With dielectric-dependent range-separated hybrid r2SCAN, we obtain for the Ga_Sn + V_S complex in suspended monolayer 1T-SnS₂ a most stable charge with Fermi level in mid gap of 1 e, a highest stable charge of 1 e and a lowest stable charge of -1 e.